Computed values

Compound	Space group	System	Method	Remark	Result
AlGa4P4As	Imm2	-	MACE-MPA-0 (machine-learned potential)	-	volume 21 Å³ per atom
Sn2PbBaO6	Pmm2	under an applied pressure of 16 GPa	HSE06@PBE	-	computed band gap 3.5 eV
Hf2ZrS4Se2	P3m1	-	PBE+D3(BJ)	-	hole mass (harmonic mean over directions) 0.305 m_e
AlAgSSe	R3m	-	PBEsol	-	volume 23 Å³ per atom
Cd2AsI	P-6m2	under an applied pressure of 1 GPa	r2SCAN	-	computed band gap 0.0 eV
ordered W0.5Mo0.5S2	R3m	-	GFN1-xTB (tight binding)	doubtful: it relaxed to a cell whose proportions differ from the given one's by over 8%	electron effective mass 0.86 electron masses
AlGaPAs	Pmc21	+3.6% shear strain between [001] and [010]	HSE06@PBE	-	computed smallest direct gap 1.983 eV
WTe2	-	2D sheet, strained -0.5% along both in-plane axes	PBEsol	-	computed band gap 1.3 eV